Computed values

1. dissociation of adsorbed (CH3)3CNH2 into adsorbed CH3C(CH2)(CH3)NH2 and H on Ru(0001) at an EtCp precoverage of 1.9 nm⁻², in-plane cell area 1.59 nm²: RPBE//rev-vdW-DF2 (remark: any barrier to entering the layer is left out) transition-state energy relative to the gas-phase reactant 1.08 eV
2. MoO2Cl2* dissociation to MoOCl2* + O* over Si-precovered, Si-terminated tetragonal MoSi2(112) (16.9 adatoms/nm²), in-plane cell area 1.24 nm²: optB88-vdW//rev-vdW-DF2 (remark: the same calculation in rev-vdW-DF2 missed its lab check on clean surfaces' barriers; the layer has a lower arrangement that the search missed; the saddle has no imaginary mode on a rigid slab; the surface itself rearranges; counts from the reactant's rearranged layer; the top may be too high, as its layer is in a higher form than the reactant's; the saddle is mainly another motion than the bond's breaking; further bonds break past the saddle) transition-state energy relative to the gas-phase reactant -2.23 eV